[r²SCAN+rVV10] initially clean AlN(10-10) after adsorption of 2.2 Cl atoms per nm², 0.93 nm² slab cell (remark: from a provisional projection): ⟨ICOHP⟩ of Cl–Al bonds, added Cl bound to 1 Al = -7.39 eV, ICOBI-derived mean bond order of Cl–Al bonds formed by added Cl having 1 Al in the first coordination shell = 0.85
[r²SCAN+rVV10] hydroxylated α-Al2O3(1-102), with 4.1 terminal OH and 4.1 bridging OH per nm², after adsorbing 4.9 HCl per nm², 1.22 nm² slab cell (remark: from a provisional projection; the starting surface has a lower form): ⟨ICOHP⟩ of Cl–Al bonds, added Cl bound to 1 Al = -5.60 eV, ICOBI-derived mean bond order of Cl–Al bonds formed by added Cl having 1 Al in the first coordination shell = 0.60